Simulation summary

| formula | system | theory | remark | result |
|---|---|---|---|---|
| α-quartz SiO₂(0001) surface with 9.7 geminal OH groups per nm² | etch step (*O)2SiF2 + HF(g) + MeOH(g) → (*O)SiF3 + *OH + CH3OH(g) (HF breaking the Si-O back bond, with MeOH as the proton's relay), 1.44 nm² cell | rev-vdW-DF2//r²SCAN+rVV10 | not checked against measurements | co-adsorption energy of both molecules before reaction (negative if bound) -1.46 eV; reaction energy (from the separated reactants to the separated products) 0.07 eV; reaction energy (from the separated reactants to the separated products, at the best site found) -0.30 eV; reaction energy (from the separated reactants to the adsorbed products, before desorption) -0.41 eV |
| hydrogen-passivated Si₀.₅Ge₀.₅(100)-2×1 surface with a single H bonded to every dimer atom | etch step (*Ge)2(*GeH)SiF + HF(g) + H2O(g) → (*Ge)(*GeH)SiF2 + *GeH + H2O(g) (HF breaking the Si-Ge back bond, with H2O as the proton's relay), at the Si that starts bonded to F at 1.61, Ge at 2.38, Ge at 2.39 and Ge at 2.45 Å, whose 2.39 Å bond breaks, 1.22 nm² cell | HSE06-D3(BJ)//r²SCAN+rVV10 with a ωB97M-V cluster correction | not checked against measurements; one random arrangement of the alloy | co-adsorption energy of both molecules before reaction (negative if bound) -0.81 eV; reaction energy (from the separated reactants to the separated products) -0.80 eV; reaction energy (from the separated reactants to the adsorbed products, before desorption) -1.13 eV; desorption energy of the gaseous product 0.33 eV |
| β-Si₃N₄(0001) terminated with 6.0 NH₂/nm² and 6.0 NH/nm² | etch step (*N)2(*NH)SiF + HF(g) + H2O(g) → (*N)(*NH)SiF2 + *NH + H2O(g) (HF breaking the Si-N back bond (to *N), with H2O as the proton's relay), 1.50 nm² cell | r²SCAN+rVV10 | not checked against measurements | co-adsorption energy of both molecules before reaction (negative if bound) -1.44 eV; reaction energy (from the separated reactants to the separated products) 0.02 eV; reaction energy (from the separated reactants to the separated products, at the best site found) -0.34 eV; reaction energy (from the separated reactants to the adsorbed products, before desorption) -0.47 eV |